Computed values

crystal, system, functional, remark, result
the reaction NH3* → NH2* + H* on Ru(0001) precovered with 6.9 Cl per nm², 1.02 nm² cell, r²SCAN+rVV10//rev-vdW-DF2, not checked against measurements, reaction energy (each species adsorbed separately) 0.71 eV
I loss from cyclic CH(SiI2)CHCHCHCH* to cyclic CH(SiI)CHCHCHCH* and adsorbed I on Si-terminated Mo5Si3(110), -, rev-vdW-DF2, not checked against measurements; a bond is so stretched that an adsorbate may be little more than its pieces, reaction energy (each species adsorbed separately) -0.81 eV
β-Si3N4(0001) surface with 6.0 NH2 groups and 6.0 NH groups per nm², "etch step (*N)2(*NH)Si(CF3) + HF(g) → (*N)2SiF(CF3) + *NH2 (HF breaking the Si-N back bond (to *NH)), in-plane cell area of 1.50 nm²", r²SCAN+rVV10, not checked against measurements; the path runs on past a lower adduct, reaction energy (from the separated reactants to the product) 1.20 eV
the reaction CH3CH* + O* → CH2CH* + OH* on Rh(100), -, RPBE//rev-vdW-DF2, not checked against measurements, reaction energy (each species adsorbed separately) -0.25 eV
dissociation of adsorbed cyclo[CCCH2CH2CCH(O)CH2CH2] into cyclo[CCCH2CH2CH(O)CCH2CH]* and H* on Ir(100), -, RPBE//rev-vdW-DF2, not checked against measurements, reaction energy (each species adsorbed separately) -0.12 eV
amorphous phase of As2Se3, "reaction As-As + HCl → As-Cl + H-As of one molecule with one As-As bond, one 2.55 Å As–As bond picked for a low transition state, attacked As bonded to 2 Se and 1 As, leaving As bonded to 1 Se and 2 As at 85° and 101° to the bond", r²SCAN on r²SCAN+rVV10 geometries, the same calculation in r2SCAN+rVV10 missed its lab check on reaction energies; a learned potential made the glass, "reaction energy (from the free gas and the empty glass, negative if favourable) 0.31 eV"
amorphous ZrSiO4, "reaction Si-O + NH3 → Si-NH2 + H-O of one molecule with one Si-O bond, at one 1.64 Å bond picked as typical, with the attacked Si bonded to 4 O, and the leaving O to 1 Si and 2 Zr at angles of 113° and 132° to the bond", r²SCAN on r²SCAN+rVV10 geometries, the same calculation in r2SCAN+rVV10 missed its lab check on reaction energies; a learned potential made the glass; other bonds change too; the search is unsure in glasses with a metal, "reaction energy (from the free gas and the empty glass, negative if favourable) 1.41 eV"
the reaction Al(C2H5)F* → Al(C2H5)* + F* on Al/Ru-terminated RuAl(110), -, rev-vdW-DF2, this method puts whole depositions too far uphill, reaction energy (each species adsorbed separately) 0.55 eV
F-terminated Ge(100)-(2×1) (one F per dimer atom), "etch step (*Ge)GeF3 + HF(g) → *GeH + GeF4(g) (HF breaking the last Ge-Ge back bond; once the site has reacted with 2 F2), in-plane cell area of 1.28 nm²", rev-vdW-DF2//r²SCAN+rVV10, not checked against measurements; may include the relief of strain in an etched pit; other bonds change too, "reaction energy (from the separated reactants to the adsorbed products, before desorption) 0.04 eV; desorption energy of the gaseous product 0.38 eV"
reaction AlH3(N(CH3)3)* → AlH2(N(CH3)3)* + H* on Al-terminated D023-ZrAl3(110), -, RPBE//rev-vdW-DF2, this method puts whole depositions too far uphill, reaction energy (each species adsorbed separately) -0.13 eV
Hf(NH3)F2(a) → Hf(NH2)F2(a) + H(a) on HfN(100)-Hf/N, -, rev-vdW-DF2, this method puts whole depositions too far uphill, reaction energy (each species adsorbed separately) -0.95 eV
amorphous phase of Al3O3N, "reaction Al-N + H2 → Al-H + H-N of one molecule with one Al-N bond, for a single site chosen for its low-energy transition state, bond length 1.92 Å, the Al under attack bound to 1 O and 3 N and the departing N to 4 Al, Al–N–Al angles to the bond 101°, 106° and 133°", PBE0-D3(BJ) on r²SCAN+rVV10 geometries, the same calculation in r2SCAN+rVV10 missed its lab check on reaction energies; a learned potential made the glass; other bonds change too; the search is unsure in glasses with a metal, "reaction energy (from the free gas and the empty glass, negative if favourable) 0.30 eV"